formula; space group; system; method; energy difference ΔE with respect to the unstrained lattice [meV/atom]; average in-plane stress (tensile positive) [GPa]
stibiocolumbite (SbNbO4); -; (001) biaxial strain, ε∥ = +1%, ε⊥ = 0; DFT-PBEsol; 1.345; 1.553
Zr2Hf2C3N; R-3m; (0001)-plane biaxial strain: -1.2%; SevenNet-l3i5 (machine-learned potential); 5.439; -5.811